Computed values

oxygen interstitial near the heterointerface of an amorphous HfO2 film on amorphous InGa3Zn2O8 (6.3 Å into the amorphous InGa3Zn2O8 from interface 1, bonded to 1 Ga + 1 O at charge +1, bonded to 1 Ga + 1 In + 2 Zn at charge -2) was studied in HSE06 (remark: one site in one model; shallow levels aren't counted), where its thermodynamically stable charge state with E_F at the valence band maximum of amorphous InGa3Zn2O8 equals 1 e and its q(E_F = E_CBM), a-InGa3Zn2O8 equals -2 e.